Relaxed structures from a DFT study of an N vacancy near the interface of Al2SiO5 on GaN(0001)

They can include metastable forms and reference structures, such as a clean host or a free molecule. Learned potentials proposed many of the starting structures, and made any amorphous part.

A periodic cell (Al60Ga150H8N149O152Si30, net moment 1 μB), relaxed in HSE06:
549
Lattice="11.037 11.47 0 -11.92 11.47 0 0.5053 -0.5656 23.5528" pbc="T T T"
N -8.339 12.383 0.027
N 3.141 12.388 0.043
N 0.456 1.653 0.063
N 2.678 3.947 0.08
N -3.406 5.547 0.088
N -1.193 7.842 0.082
N -4.241 8.596 0.058
N 7.223 8.584 0.075
N -10.492 10.129 0.052
N 0.992 10.129 0.06
N -2.1 10.865 0.087
N 9.369 10.86 0.087
N 0.023 13.129 0.072
N 2.248 15.43 0.103
N -3.862 17.02 0.1
N -1.646 19.309 0.081
Ga -3.463 12.19 0.497
Ga 8.012 12.192 0.501
Ga -6.54 12.949 0.486
Ga 4.939 12.961 0.503
Ga -4.353 15.194 0.547
Ga -7.423 15.955 0.546
Ga 3.191 19 0.541
Ga -0.798 2.998 0.65
Ga 1.416 5.29 0.634
Ga -1.607 6.002 0.624
Ga -4.788 6.817 0.633
Ga 3.64 7.516 0.555
Ga -5.631 9.824 0.565
Ga 5.843 9.828 0.576
Ga -8.667 10.547 0.596
Ga 2.815 10.549 0.607
Ga 7.127 15.198 0.552
Ga 4.062 15.981 0.589
Ga 0.97 16.765 0.642
Ga -2.062 17.471 0.633
Ga 0.591 8.322 0.675
Ga -2.543 9.076 0.734
Ga -11.822 11.371 0.722
Ga -0.334 11.375 0.728
Ga -9.686 13.647 0.684
Ga 1.798 13.657 0.7
Ga -1.24 14.468 0.654
Ga -5.252 18.278 0.657
Ga 0.137 19.795 0.667
Ga -2.994 20.542 0.736
N -3.883 3.739 2.52
N -5.63 9.868 2.53
N 5.846 9.884 2.537
N -3.449 12.154 2.481
N 8.027 12.159 2.484
N -6.525 12.888 2.466
N 4.953 12.916 2.484
N -4.326 15.206 2.516
N -7.428 15.893 2.499
N 3.169 19.026 2.537
N -0.79 2.978 2.595
N 1.43 5.293 2.585
N -1.651 6.038 2.579
N -4.757 6.805 2.589
N 3.646 7.531 2.575
N 0.58 8.322 2.609
N -2.525 9.094 2.649
N -8.726 10.605 2.557
N 2.762 10.609 2.566
N -0.343 11.374 2.644
N -9.64 13.639 2.607
N 1.848 13.658 2.623
N -1.235 14.447 2.599
N 4.063 15.967 2.559
N 0.973 16.763 2.592
N -2.12 17.506 2.591
N -5.245 18.263 2.63
N 0.11 19.796 2.598
N -2.988 20.561 2.65
N -0.797 22.838 2.638
Ga -6.086 14.666 3.142
Ga 0.52 1.69 3.249
Ga -2.569 2.469 3.177
Ga 2.735 3.971 3.177
Ga -0.332 4.765 3.217
Ga -3.432 5.524 3.186
Ga 4.913 6.177 3.212
Ga -6.536 6.286 3.175
Ga -1.192 7.813 3.24
Ga -4.318 8.586 3.209
Ga 7.14 8.59 3.218
Ga -7.399 9.333 3.177
Ga 4.088 9.333 3.188
Ga -10.481 10.109 3.238
Ga 1.009 10.112 3.246
Ga -2.127 10.896 3.229
Ga 9.341 10.893 3.23
Ga -5.204 11.644 3.167
Ga 6.272 11.661 3.175
Ga -8.279 12.382 3.189
Ga 3.203 12.392 3.203
Ga -3.015 13.936 3.176
Ga 5.389 14.7 3.166
Ga 2.302 15.467 3.199
Ga -0.792 16.237 3.222
Ga -3.904 16.993 3.209
Ga 1.437 18.529 3.238
Ga -1.657 19.283 3.241
Ga 1.908 7.051 3.258
Ga 0.084 13.169 3.256
N -2.548 2.476 5.133
N 2.731 3.975 5.133
N -3.422 5.531 5.144
N -6.53 6.294 5.134
N -7.403 9.349 5.141
N 4.084 9.393 5.144
N -5.198 11.648 5.128
N 6.284 11.678 5.136
N -8.289 12.394 5.148
N -3.005 13.947 5.132
N -6.082 14.681 5.099
N 5.392 14.713 5.125
N 0.538 1.696 5.194
N -0.318 4.772 5.162
N 1.97 7.066 5.203
N -1.176 7.831 5.186
N -4.309 8.593 5.16
N 7.164 8.634 5.162
N -10.491 10.12 5.185
N 0.996 10.126 5.191
N -2.112 10.896 5.173
N 9.367 10.901 5.174
N 3.19 12.416 5.161
N 0.092 13.171 5.2
N 2.291 15.469 5.158
N -0.807 16.243 5.168
N -3.959 17.04 5.167
N 1.424 18.535 5.182
N -1.66 19.304 5.186
Ga 4.521 4.553 5.639
Ga 0.097 -0.086 5.829
Ga 2.315 2.203 5.804
Ga -0.782 2.988 5.784
Ga -3.879 3.745 5.766
Ga 1.457 5.282 5.791
Ga -1.65 6.042 5.777
Ga -4.767 6.802 5.767
Ga 6.582 6.886 5.808
Ga -7.836 7.568 5.795
Ga 3.792 7.59 5.834
Ga 0.605 8.338 5.831
Ga -2.537 9.1 5.793
Ga 8.928 9.112 5.802
Ga -5.643 9.864 5.785
Ga 5.837 9.899 5.795
Ga -8.722 10.614 5.815
Ga 2.757 10.635 5.826
Ga -0.344 11.383 5.832
Ga -3.44 12.167 5.79
Ga 8.047 12.175 5.796
Ga -6.531 12.918 5.771
Ga 4.951 12.94 5.782
Ga 1.866 13.689 5.812
Ga -1.242 14.453 5.788
Ga -4.339 15.223 5.762
Ga 4.063 15.987 5.771
Ga 0.973 16.748 5.794
Ga -2.148 17.522 5.781
Ga 0.11 19.812 5.828
N 4.513 4.551 7.642
N -0.778 2.986 7.734
N -3.877 3.742 7.72
N 1.44 5.285 7.736
N -1.644 6.045 7.719
N -4.774 6.803 7.718
N -7.835 7.569 7.74
N -2.545 9.099 7.746
N -5.652 9.875 7.739
N -3.424 12.164 7.739
N 8.058 12.17 7.745
N -6.539 12.942 7.717
N 4.941 12.944 7.73
N -1.227 14.453 7.737
N -4.32 15.212 7.713
N 4.059 15.989 7.724
N 0.989 16.751 7.741
N -2.095 17.517 7.72
N 0.092 -0.086 7.793
N 2.312 2.213 7.771
N 6.709 6.815 7.756
N 3.648 7.582 7.777
N 0.575 8.365 7.781
N 8.931 9.107 7.754
N 5.829 9.887 7.751
N -8.73 10.62 7.779
N 2.75 10.628 7.79
N -0.352 11.381 7.795
N 1.862 13.683 7.782
N 0.124 19.834 7.779
Ga -3.424 5.542 8.304
Ga -5.205 11.675 8.338
Ga -6.107 14.74 8.325
Ga -3.87 17.01 8.306
Ga 0.529 1.708 8.386
Ga -2.539 2.486 8.372
Ga 2.77 4.021 8.356
Ga -0.32 4.767 8.351
Ga -6.534 6.288 8.397
Ga 4.946 6.293 8.407
Ga 1.892 7.066 8.389
Ga -1.199 7.831 8.357
Ga -4.322 8.587 8.355
Ga 7.157 8.602 8.376
Ga -7.408 9.333 8.422
Ga 4.075 9.348 8.441
Ga -2.13 10.875 8.419
Ga 9.352 10.881 8.424
Ga 6.277 11.683 8.35
Ga -8.278 12.398 8.4
Ga 3.2 12.405 8.412
Ga 0.08 13.175 8.391
Ga -2.989 13.951 8.368
Ga 5.381 14.729 8.362
Ga 2.308 15.484 8.389
Ga -0.773 16.237 8.352
Ga 1.446 18.534 8.385
Ga -1.649 19.302 8.362
Ga -10.487 10.144 8.467
Ga 0.993 10.146 8.472
N -3.402 5.554 10.23
N -3.846 17.022 10.232
N 0.508 1.702 10.35
N -2.525 2.502 10.332
N 2.749 4.014 10.335
N -0.306 4.762 10.301
N 1.896 7.061 10.322
N -1.168 7.819 10.295
N -4.336 8.576 10.295
N 7.144 8.582 10.314
N -5.21 11.705 10.261
N 6.272 11.709 10.273
N -2.973 13.968 10.328
N -6.112 14.749 10.281
N 5.374 14.746 10.309
N -0.754 16.231 10.303
N 1.453 18.53 10.317
N -1.613 19.288 10.297
N -6.539 6.265 10.356
N 4.939 6.263 10.362
N -7.408 9.304 10.375
N 4.073 9.311 10.391
N -2.17 10.866 10.398
N 9.312 10.871 10.402
N -8.28 12.392 10.369
N 3.199 12.397 10.381
N 0.062 13.171 10.355
N 2.298 15.483 10.358
N -10.499 10.178 10.481
N 0.979 10.179 10.486
Ga -1.644 6.046 10.844
Ga -4.328 15.27 10.841
Ga -2.09 17.515 10.847
Ga 2.293 2.216 10.87
Ga -3.878 3.802 10.851
Ga 1.437 5.305 10.947
Ga -4.758 6.784 10.881
Ga 6.721 6.784 10.883
Ga 0.583 8.329 10.942
Ga -5.634 9.892 10.891
Ga 5.846 9.898 10.91
Ga 4.964 12.949 10.939
Ga -6.516 12.951 10.918
Ga 1.845 13.683 10.885
Ga 0.14 19.8 10.939
Ga -0.773 3.015 10.97
Ga 4.499 4.513 11.037
Ga -2.568 9.025 10.991
Ga 8.916 9.03 11.001
Ga -0.435 11.415 11.041
Ga 11.048 11.418 11.04
Ga -3.482 12.192 10.953
Ga 8.001 12.198 10.96
Ga -1.222 14.483 10.971
Ga 4.056 15.985 11.04
Ga 0.988 16.778 10.953
Ga -7.842 7.527 11.104
Ga 3.638 7.529 11.109
Ga -8.663 10.6 11.104
Ga 2.814 10.604 11.115
H -2.454 8.663 12.477
H -2.871 20.144 12.486
O -5.471 10.349 12.603
O 6.001 10.364 12.62
O 2.237 2.1 12.734
O -3.904 3.836 12.7
O -1.681 5.676 12.689
O -4.626 6.412 12.667
O 1.792 13.566 12.747
O -4.352 15.304 12.69
O -2.127 17.146 12.69
O -5.07 17.882 12.669
O 0.509 19.661 12.748
O 0.96 8.192 12.752
O -3.576 12.563 12.823
O 7.907 12.568 12.83
O -6.465 13.303 12.78
O 5.015 13.303 12.8
O -0.39 0.388 12.893
O -0.368 3.167 12.876
O 4.156 4.167 12.908
O 1.185 5.459 12.851
O 3.561 7.08 12.886
O -8.187 10.458 12.874
O 3.29 10.47 12.885
O -0.836 11.856 12.894
O -0.813 14.635 12.878
O 3.715 15.638 12.912
O 0.739 16.931 12.855
O 3.116 18.549 12.88
Al -4.81 13.739 13.406
Al 6.673 13.743 13.417
Al 0.621 1.786 13.506
Al -0.337 4.84 13.481
Al -3.278 5.436 13.496
Al 0.173 13.255 13.511
Al -0.783 16.309 13.482
Al -3.725 16.903 13.494
Al -8.053 13.717 13.591
Al 3.423 13.717 13.602
Al 2.152 6.656 13.783
Al 1.712 18.123 13.785
Al -2.418 11.665 13.875
Al 9.066 11.666 13.877
O -3.335 10.1 13.997
O 8.146 10.102 13.998
Si -5.02 10.081 14.086
Si 6.462 10.085 14.097
Si 0.555 8.822 14.182
Si 0.113 20.291 14.18
Al -5.115 7.047 14.268
Al 6.362 7.046 14.271
Si 4.278 4.769 14.438
O -10.138 10.2 14.446
Si -8.608 10.806 14.371
Si 2.868 10.811 14.383
Si 3.84 16.241 14.441
O -0.98 8.889 14.469
O 1.34 10.202 14.453
O -1.421 20.358 14.481
O -3.343 7.042 14.605
O -5.524 8.651 14.609
O 5.958 8.652 14.613
O -8.46 12.374 14.637
O -3.785 18.51 14.605
O 3.012 12.38 14.655
O 5.558 5.607 14.828
Al -2.64 8.642 14.837
Al 8.837 8.639 14.837
O 5.122 17.078 14.828
O -2.711 4.489 14.869
O -3.154 15.956 14.865
O 2.952 5.511 15.095
O 1.156 7.538 15.071
O -4.809 13.875 15.078
O 6.679 13.875 15.09
O -7.824 14.726 15.124
O 3.659 14.729 15.131
O 2.515 16.984 15.096
O 0.717 19.007 15.069
O 0.789 1.719 15.178
O -5.434 11.182 15.159
O 6.053 11.182 15.176
O 0.34 13.186 15.184
O -0.28 5.254 15.259
O -0.724 16.724 15.258
O -2.202 12.232 15.453
O 9.284 12.23 15.458
O -7.919 10.29 15.829
O 3.561 10.294 15.838
Si -1.705 4.763 16.024
Si -2.15 16.232 16.021
Al 0.107 6.761 16.43
O -2.86 9.243 16.405
O 8.609 9.24 16.405
Al -0.334 18.229 16.427
Al 1.08 0.84 16.571
Al -6.3 11.092 16.642
Al 0.643 12.308 16.573
Si -5.237 13.905 16.575
Si 6.242 13.906 16.585
Al 5.179 11.095 16.654
Al -8.269 13.866 16.731
Al 3.205 13.869 16.736
O -6.6 12.985 16.833
O 4.877 12.988 16.84
O -1.811 14.844 16.841
O -1.371 3.378 16.851
O -10.695 10.594 16.882
O 0.786 10.593 16.886
O 1.762 3.517 16.963
Al 2.777 5.039 16.961
O -1.774 6.116 16.953
Al -2.422 12.829 17.003
Al 9.052 12.82 17.008
O 1.329 14.984 16.954
Al 2.339 16.511 16.961
O -2.218 17.583 16.952
O -5.318 15.352 17.227
O 6.161 15.353 17.236
O -9.214 12.459 17.295
O 2.264 12.459 17.305
O 1.47 6.187 17.416
O -0.304 8.164 17.388
Al -8.813 10.642 17.379
Al 2.667 10.644 17.389
O 1.029 17.656 17.414
O -0.747 19.632 17.385
O -4.134 13.081 17.529
O 7.343 13.08 17.54
Al 0.229 3.247 17.695
O 4.006 3.877 17.739
O 3.895 6.602 17.699
Al -0.208 14.716 17.683
O 3.564 15.35 17.744
O 3.453 18.074 17.701
O -4.766 6.77 17.754
O 6.714 6.765 17.754
Si -3.325 9.699 17.824
Si 8.151 9.696 17.826
O -4.937 10.129 17.765
O 6.541 10.13 17.775
O -0.171 1.392 17.873
O -0.61 12.862 17.87
Si 0.408 9.43 17.97
Si -0.035 20.9 17.964
Al -3.041 6.73 18.225
O -9.444 9.054 18.184
O 2.037 9.056 18.19
O -7.258 10.797 18.202
O 4.221 10.799 18.213
O -2.544 11.187 18.226
O 8.935 11.184 18.224
Al -3.481 18.196 18.227
Si -6.158 6.888 18.534
Si 5.321 6.885 18.532
Al 2.419 7.322 18.452
Al 1.975 18.792 18.451
Al -6.366 15.541 18.597
Al 5.11 15.542 18.604
O -3.02 8.44 18.805
O 8.46 8.438 18.805
O -0.6 15.568 19.141
O -0.161 4.095 19.158
Al 5.444 10.045 19.221
Al -6.033 10.051 19.212
O -0.221 10.203 19.203
Al -1.162 11.623 19.245
Al 10.315 11.619 19.246
O -0.665 21.669 19.2
O -2.637 5.31 19.271
O -6.51 8.296 19.278
O 4.97 8.292 19.276
O -3.076 16.775 19.27
Al -4.373 13.192 19.391
Al 7.095 13.194 19.403
O -2.748 14.009 19.45
O -2.318 2.543 19.466
O 5.37 5.571 19.557
O -5.72 14.277 19.642
O 4.929 17.045 19.559
Si -1.711 4.086 19.662
O 5.748 14.277 19.651
Si -2.145 15.553 19.654
O -4.821 11.541 19.976
O 6.661 11.54 19.988
O 2.07 6.958 20.054
O 1.625 18.424 20.055
O -0.796 0.897 20.898
O -1.229 12.368 20.899
O -6.132 10.013 21.076
O 5.345 10.007 21.084
O 1.411 2.56 21.315
O -1.349 3.817 21.291
O 2.315 4.721 21.318
O -2.084 7.293 21.323
O -3.446 9.829 21.348
O -10.183 11.088 21.316
O 1.304 11.091 21.326
O -4.248 13.447 21.335
O 0.974 14.036 21.333
O -1.782 15.279 21.284
O 1.877 16.194 21.329
O -2.538 18.76 21.327
O -5.13 7.484 21.361
O 6.341 7.481 21.367
O -8.561 9.03 21.381
O 2.923 9.03 21.389
O 8.025 9.822 21.366
O 7.219 13.451 21.351
O -7.313 14.102 21.411
O 4.163 14.092 21.429
Al -2.044 2.144 21.532
Al -5.821 5.867 21.519
Al 5.654 5.861 21.515
O 0.307 6.033 21.496
Si 2.401 6.351 21.504
O 4.039 6.669 21.515
Al -6.876 8.43 21.54
O 0.229 8.648 21.473
Si -4.724 10.782 21.478
Si 6.75 10.779 21.488
Al -2.478 13.611 21.53
Si -5.677 14.4 21.505
Si 5.794 14.403 21.522
O -5.227 15.944 21.505
O 6.246 15.945 21.509
O -0.148 17.498 21.492
Si 1.964 17.824 21.505
O 3.6 18.144 21.515
O -0.22 20.112 21.471
Al 0.461 4.229 21.592
Al 4.601 8.422 21.552
Al 0.021 15.701 21.603
Al -3.551 8.119 21.714
Al 7.917 8.111 21.729
Al 0.823 0.983 21.761
Al 3.041 3.2 21.79
Si -9.968 9.583 21.832
Si 1.518 9.586 21.839
Al 0.389 12.456 21.768
Al 2.604 14.677 21.811
Si -0.6 7.315 21.881
Si -1.052 18.78 21.879
H -2.938 4.997 22.622
H -1.587 10.218 22.624
H 9.877 10.212 22.623
H -7.888 11.812 22.562
H 3.593 11.821 22.578
H -3.405 16.482 22.635
N -4.741 11.115 23.249
N 6.73 11.118 23.26
N -2.016 1.928 23.431
N 2.316 6.514 23.388
N -2.455 13.398 23.429
N -5.603 14.141 23.403
N 5.87 14.156 23.426
N 1.868 17.99 23.382
N 0.208 4.166 23.527
N -6.009 5.71 23.541
N 5.464 5.696 23.537
N -6.851 8.733 23.503
N 4.625 8.724 23.519
N -0.24 15.64 23.535
